Crystal & Space group & Method & Remark & Heat of formation [eV/atom] \\
\hline
rhombohedral ordered Si$_{2.5}$Ge$_{0.5}$C$_2$ & R3m & r²SCAN & doubtful: it includes the strain energy of another functional's geometry & -0.04 \\
trigonal K$_2$AgF$_3$ & P-3m1 & SevenNet-0 (machine-learned potential) & - & -2.12 \\
WReS2Se2 & P-6m2 & LDA & doubtful: it includes the strain energy of another functional's geometry & -0.51 \\
TiAgAl2 & P4/mmm & GGA-PBE & - & -0.30 \\
trigonal WSnS$_3$Se & P3m1 & GGA-PBE & doubtful: it includes the strain energy of another functional's geometry & -0.25 \\
hexagonal WTiO$_4$ & P-6m2 & PBE+D3(BJ) & - & -2.18 \\
SrTi2GeO6 & P4/mmm & GGA-PBEsol & - & -2.66 \\
monoclinic BaGa$_2$Al$_2$ & C2/m & SevenNet-l3i5 (machine-learned potential) & - & -0.38 \\
Pb3HfTi2O9 & P4mm & GGA-PBE & doubtful: it includes the strain energy of another functional's geometry & -2.37 \\
orthorhombic CsMnHfF$_7$ & Cmcm & PBE+U & - & -3.65 \\
monoclinic CuSn$_2$CdO$_4$ & Pm & GGA-PBE & - & -0.83 \\
tetragonal Pb$_2$RuNbO$_6$ & P4/mcc & GGA-PBEsol & doubtful: it includes the strain energy of another functional's geometry & -1.69 \\